First-principles data

1. YPS in Pnma: r²SCAN average volume per atom 20.0 Å³ per atom
2. (111)-oriented Sr2Ga3Sn surface in Fmmm: r²SCAN vacuum work function 3.62 eV
3. Te2Se in P6_3mc: r2SCAN+rVV10 calculated band gap 0.60 eV
4. CaAg2Al in Pnma: r²SCAN heat of formation -0.29 eV per atom
5. AgMg2AlSe4 in I-42m: r2SCAN+rVV10 heat of formation -1.08 eV per atom
6. FeCoSn2 in P2/m, (10-1) surface: GGA-PBEsol surface energy 1.33 J m⁻²
7. TiRh2Be in Fm-3m: r²SCAN electron Drude lifetime τD at T = 300 K from r2SCAN, with spin–orbit correction if any 99.0 fs, Ziman resistivity ρe-ph at T = 77 K 1.23 μΩ·cm, ħω_p (r2SCAN, incl. any SOC correction) 2.20 eV, temperature coefficient of the phonon-limited resistivity at 300 K (r2SCAN, with any spin-orbit correction) 0.395 % per K, resistivity anisotropy ρ_max/ρ_min (r2SCAN, with any spin-orbit correction) 1.00, phonon-limited resistivity at 300 K along the most conductive direction (r2SCAN, with any spin-orbit correction) 10.22 μΩ·cm
8. TiMnGa2 in P4/mmm: r²SCAN B0 108 GPa
9. MgCN2 in R-3m: r2SCAN with independent particles and HSE06's gap polarization-dependent absorption edge shift 0.09 eV, high-frequency dielectric constant ε∞ in the independent-particle approximation 3.52, theoretical maximum solar cell efficiency for a film 500 nm thick 0.0 %, absorption coefficient at 589 nm 0.00 per μm
10. (301)-oriented KCuS surface in Pnma: r²SCAN (remark: perhaps lowered by a distortion) surface energy 0.31 J m⁻²
11. (012)-oriented In3SnI5 surface in P2_12_12_1: r2SCAN+rVV10 surface energy 0.23 J m⁻²
12. Mg3SeS2 in P-3m1, temperature: 300: r²SCAN maximum directional lattice thermal conductivity at 300 K from the Boltzmann transport equation with r2SCAN 6.00 W m⁻¹ K⁻¹, average LTC at 300 K excluding isotope scattering, from r2SCAN Boltzmann transport calculations 5.87 W m⁻¹ K⁻¹, four-phonon contribution to the total scattering rate of heat-carrying phonons at 300 K (BTE, r2SCAN) 12.2 %, phonon MFP at 50% of cumulative κL at 300 K from the Boltzmann transport equation with r2SCAN 14.0 nm, κph,a (300 K, r2SCAN BTE) 6.00 W m⁻¹ K⁻¹, b-axis lattice thermal conductivity at 300 K from the Boltzmann transport equation with r2SCAN 6.00 W m⁻¹ K⁻¹